{"formula": "SrCaMg2F8", "sg": "I-4", "xc": "r2SCAN shifted to the HSE06 gap", "long-wavelength limit of the optical refractive index n∞": 1.42, "optical dielectric constant": 2.02, "n at 589 nm": 1.43, "long-wavelength refractive-index anisotropy": 0.001, "birefringence Δn at 589 nm": 0.001, "Abbe value": 110}
{"formula": "NiFe(PO4)2", "sg": "P21/m", "xc": "r2SCAN+U shifted to the HSE06 gap", "long-wavelength limit of the optical refractive index n∞": 2.39, "optical dielectric constant": 5.70, "n at 589 nm": 1.71, "long-wavelength refractive-index anisotropy": 0.715, "birefringence Δn at 589 nm": 1.139, "direct-transition absorption onset at α = 1 × 10⁴ cm⁻¹ [eV]": 1.47}
{"formula": "Mn2GeO4", "sg": "Imma", "observed": "Mn2GeO4 (high-pressure form, orthorhombic, Pbam): refractive index = 2.04 (mean index)", "xc": "r2SCAN+U shifted to the HSE06 gap", "long-wavelength limit of the optical refractive index n∞": 1.96, "optical dielectric constant": 3.85, "n at 589 nm": 2.02, "long-wavelength refractive-index anisotropy": 0.029, "birefringence Δn at 589 nm": 0.036, "direct-transition absorption onset at α = 1 × 10⁴ cm⁻¹ [eV]": 3.30}
{"formula": "C8H2Cl2O4Zn", "sg": "P21/c", "xc": "r2SCAN+rVV10 shifted to the HSE06 gap", "long-wavelength limit of the optical refractive index n∞": 1.82, "optical dielectric constant": 3.31, "n at 589 nm": 1.87, "long-wavelength refractive-index anisotropy": 0.376, "birefringence Δn at 589 nm": 0.439, "Abbe value": 20}